Computed values

| formula | space group | case | theory | result | observed |
|---|---|---|---|---|---|
| tetragonal Pb3HgS4 | P4/mmm | - | HISS | shear modulus (Hill average) 29.62 GPa; Young's modulus (Hill average) 75.82 GPa; elastic constant C11 91.33 GPa; elastic constant C12 47.89 GPa; elastic constant C13 26.23 GPa; elastic constant C33 135.2 GPa | - |
| AgCd2TlSe4 | I-42m | - | PET-OMAD-S (machine-learned potential) | shear modulus (Hill average) 15.53 GPa; Young's modulus (Hill average) 42.15 GPa; elastic constant C11 61.30 GPa; elastic constant C12 43.17 GPa; elastic constant C13 43.34 GPa; elastic constant C33 60.65 GPa | - |
| monoclinic La2Hf2O7 | C2/m | - | evGW0@r2SCAN | calculated band gap 5.9 eV | La2Hf2O7 (pyrochlore, Fd-3m): optical gap = 5.55 eV (film, indirect, annealed at 950 C, transmittance Tauc plot) |
| tetragonal Ru2PtPd | P4/mmm | - | SevenNet-0 (machine-learned potential) | elastic constant C44 33.16 GPa; Poisson's ratio (Hill average) 0.441; longitudinal speed of sound in a polycrystal 4.543 km/s; transverse speed of sound in a polycrystal 1.478 km/s; elastic Debye temperature 204.4 K | - |
| rhombohedral RbLi2SbBr6 | R-3 | biaxially strained by +0.8% in the (0001) plane | DFT (PBEsol) | energy relative to the unstrained cell 0.431 meV/atom; mean in-plane stress, positive in tension 0.255 GPa | - |
| rhombohedral MgCd3SeTe3 | R3m | - | DFT (PBEsol) | elastic constant C13 28.02 GPa; elastic constant C33 66.69 GPa; elastic constant C44 12.10 GPa; Poisson's ratio (Hill average) 0.348; longitudinal speed of sound in a polycrystal 3.373 km/s; transverse speed of sound in a polycrystal 1.629 km/s | - |
| trigonal Zr2N2Se | P-3m1 | - | DFT (r2SCAN) | volume 15 Å³ per atom | - |
| monoclinic ZrS3 | P2_1/m | +3% uniaxial strain parallel to [010] | PET-OMat-S+D3(BJ) (machine-learned potential) | volume 20 Å³ per atom | - |